LiIr (space group P-6m2, hexagonal); GGA-PBEsol; ρ<sub>0</sub> × λ (∥ c) 864.9 10⁻¹⁶ Ω m²
TiHf2C2N (space group P3m1); GGA-PBEsol; ρ<sub>0</sub> × λ (∥ c) 20.15 10⁻¹⁶ Ω m²
NbTa<sub>2</sub>CN<sub>2</sub> (space group P-6m2, hexagonal); GGA-PBEsol; ρ<sub>0</sub> × λ (∥ c) 35.47 10⁻¹⁶ Ω m²
hcp hafnium (space group P6<sub>3</sub>/mmc, hexagonal); RPBE; ρ<sub>0</sub> × λ (∥ c) 12.23 10⁻¹⁶ Ω m²